Formula & Space group & System & Functional & εzz (z normal to the (11-20) plane) [%] \\
\hline
AlGaO3 & R3c & (11-20) plane strained biaxially by -1% & DFT (PBEsol) & 0.690 \\
Pb4SnS4Se & R3m & (11-20) plane strained biaxially by -0.8% & DFT (PBE) & 0.601 \\
AuScSe2 & P3m1 & +1.2% biaxial strain in the (11-20) plane & DFT (PBEsol) & -1.087 \\
YCd2 & P6/mmm & (11-20) plane strained biaxially by +1.5% & DFT (PBE) & -0.817 \\